DFT results

CaTiGeO5 [C2/c], Cl substituting for O (next to 1 Ge), 1 in 20 | HISS | computed gap between filled and empty levels 2.947 eV | net spin moment of the cell 1 μB | largest spin moment on one atom 0.762 μB
Hf2IrMn [P4/mmm] | PBEsol (remark: without LO-TO splitting) | highest zone-center phonon 230 cm⁻¹
Cl5NiRb2 [I4mm] | r²SCAN | volume 30 Å³ per atom
AuBiCa2(110) slab [Fm-3m], t_film = 10.6 Å | HSE12 (remark: doubtful: it includes the strain energy of another functional's geometry) | surface energy 0.6 J/m²
Au2CaSr2(100) slab [P4/mbm], t_film = 12.1 Å | HSE06 | work function 2.6 eV
TiNi2Sn [Fm-3m], Ta substituting for Ti, 1 in 8 | HSE06 | substitution energy 0.8 eV
N3Sr2V(001) slab [C2/c], t_film = 18.3 Å | r²SCAN | surface energy 1.0 J/m²
Ba5SeS3Te [Cm] | PBEsol | energy of mixing from Ba5Se4Te and Ba5S4Te in the I4/m structure 2.673 meV/atom
Ba3Pd2Ge4, (110) film, about 8 Å thick (on the ordered crystal's own axes) | PBEsol | lattice constant a 6.592 Å | lattice constant b 9.034 Å | mean distance to the nearest neighbour 2.683 Å | height between the outermost atoms 6.624 Å
CdCu2GeSSe3 [Cm] | HSE06 | volume 23 Å³ per atom
RuNiGe4 [Fmmm], neutral Ge vacancy, 24-atom cell | r²SCAN | density of states within about 0.4 eV of the Fermi level 0.404 states/eV per atom
TaRh2Al [I4/mmm] | r2SCAN+rVV10 (remark: doubtful: it includes the strain energy of another functional's geometry) | formation energy -0.8 eV per atom
CdSTe3Zn3 [Pm], neutral V_Te defect (site 2 of 3), 32-atom supercell, referenced to the pure elements | PBEsol | formation energy 3.0 eV
Ba3Ca [P4/mmm] | PBEsol | volume 53 Å³ per atom
CoNi4Pt2(110) slab [C2/m], t_film = 10.0 Å | PBEsol | computed band gap 0.0 eV
F8SrY2 [C2], O_F defect (site 3 of 4), 1 out of 24 | r2SCAN+D3(BJ) | net spin moment of the cell 1 μB | largest spin moment on one atom 0.872 μB
AsBa2 [Fm-3m] | r²SCAN | density of states within about 0.2 eV of the Fermi level 0.615 states/eV per atom | mean Fermi velocity 4.097 10⁵ m/s
Ag4MgY3 [P4/mmm], neutral V_Ag defect, 32-atom supercell, referenced to the pure elements | PET-OMat-S (machine-learned potential) | formation energy 1.2 eV
SeTe5Zn6 [I222] | r²SCAN | mean distance from Se to its 4 nearest neighbours 2.540 Å
Sn4V6Zr [C2/m], neutral N_i defect, 33-atom supercell, referenced to the pure elements | HSE06 (remark: doubtful: it includes the strain energy of another functional's geometry) | formation energy -1.9 eV
CNb2STe [P3m1], ultrathin sheet, layer count 1 | rVV10 (remark: doubtful) | work function 5.9 eV
Ir4Ni5(100) slab [I4/mmm], t_film = 7.8 Å | r2SCAN+rVV10 (remark: doubtful: it includes the strain energy of another functional's geometry) | surface energy 3.4 J/m²
Au6SiSr [R-3m] | PBEsol | formation energy -0.3 eV per atom
ferroelectric orthorhombic HfO2 | HSE06 | computed band gap 6.1 eV; vs experiment: HfO2 (phase not stated): band gap 5.68 eV (approximate value)